First-principles data

AgCuMnS4Si (I-4, No. 82) by HSE06 hybrid DFT → S-wave velocity of the polycrystalline material 2.464 km/s, Debye temperature from elastic constants 302.5 K
LaY5PSb5 (Cm) by PET-OMat-S (machine-learned potential) → S-wave velocity of the polycrystalline material 2.394 km/s, Debye temperature from elastic constants 256.8 K
BaIn6Mg2Sr (C222, No. 21) by HSE06 hybrid DFT → S-wave velocity of the polycrystalline material 2.280 km/s, Debye temperature from elastic constants 244.4 K
YRu4As2P10 (P1) by SevenNet-l3i5 (machine-learned potential) → S-wave velocity of the polycrystalline material 2.832 km/s, Debye temperature from elastic constants 377.3 K
Hf5O2Zn2Zr (Amm2, No. 38) by MACE-MPA-0 (machine-learned potential) → S-wave velocity of the polycrystalline material 2.392 km/s, Debye temperature from elastic constants 313.6 K
GeLa2OSnY2 (Cmcm, No. 63) by SevenNet-0 (machine-learned potential) → S-wave velocity of the polycrystalline material 1.705 km/s, Debye temperature from elastic constants 193.3 K
Co2NiPt3Si6 (Pm, No. 6) by PET-OMat-S (machine-learned potential) → S-wave velocity of the polycrystalline material 2.608 km/s, Debye temperature from elastic constants 369.6 K
Fe3AlInSi3 (P-1) by SevenNet-0 (machine-learned potential) → S-wave velocity of the polycrystalline material 2.624 km/s, Debye temperature from elastic constants 374.1 K
Al2Na4Sc2Se3Te5 (Cm, No. 8) by PET-OMat-S (machine-learned potential) → S-wave velocity of the polycrystalline material 2.110 km/s, Debye temperature from elastic constants 233.9 K
FeGaIr (P-62m, No. 189) by DFT (PBEsol) → S-wave velocity of the polycrystalline material 2.284 km/s, Debye temperature from elastic constants 320.8 K
CuAgZnSiS2Te2 (C2) by SevenNet-0 (machine-learned potential) → S-wave velocity of the polycrystalline material 1.628 km/s, Debye temperature from elastic constants 189.1 K
Cd3S2Se2Te2Zn3 (Pm, No. 6) by Stillinger-Weber (force field) → S-wave velocity of the polycrystalline material 2.364 km/s, Debye temperature from elastic constants 265.2 K
TiNi8 (I4/mmm) by DFT (PBEsol) → S-wave velocity of the polycrystalline material 3.330 km/s, Debye temperature from elastic constants 502.2 K
Co4HfSi4Zr2 (Imm2, No. 44) by MACE-MPA-0 (machine-learned potential) → S-wave velocity of the polycrystalline material 3.865 km/s, Debye temperature from elastic constants 528.0 K
CoGe6Ir3Rh2Sr3 (F222, No. 22) by MACE-MPA-0 (machine-learned potential) → S-wave velocity of the polycrystalline material 2.295 km/s, Debye temperature from elastic constants 282.1 K
GeNi3PdRu2Si2 (Amm2, No. 38) by PET-OMat-S (machine-learned potential) → S-wave velocity of the polycrystalline material 2.913 km/s, Debye temperature from elastic constants 417.4 K
As2La5SSc (Cm, No. 8) by SevenNet-l3i5 (machine-learned potential) (remark: doubtful: it relaxed to a cell whose proportions differ from the given one's by over 8%) → S-wave velocity of the polycrystalline material 1.716 km/s, Debye temperature from elastic constants 185.8 K
La2O5Pb (Pbam, No. 55) by HISS → S-wave velocity of the polycrystalline material 2.847 km/s, Debye temperature from elastic constants 394.5 K
Y8Ir6CuAu (I4/mmm) by PET-OMat-S (machine-learned potential) → S-wave velocity of the polycrystalline material 1.832 km/s, Debye temperature from elastic constants 223.4 K
Hg4SSe6TeZn4 (Pm, No. 6) by Stillinger-Weber (force field) → S-wave velocity of the polycrystalline material 1.866 km/s, Debye temperature from elastic constants 211.4 K
Ti2Ni3PdSi2Ge2 (C2) by PET-OMat-S (machine-learned potential) → S-wave velocity of the polycrystalline material 2.561 km/s, Debye temperature from elastic constants 355.1 K
BeMg3Po4 (P-43m, No. 215) by PET-MAD-S 1.6 (machine-learned potential) → S-wave velocity of the polycrystalline material 1.624 km/s, Debye temperature from elastic constants 167.6 K
CdMgZr6 (Cmmm, No. 65) by DFT (PBEsol) → S-wave velocity of the polycrystalline material 2.596 km/s, Debye temperature from elastic constants 310.9 K, ω_max(Γ) of the simulation cell 273.9 cm-1
CrOs5V6 (Immm, No. 71) by DFT (PBEsol) → S-wave velocity of the polycrystalline material 3.167 km/s, Debye temperature from elastic constants 446.9 K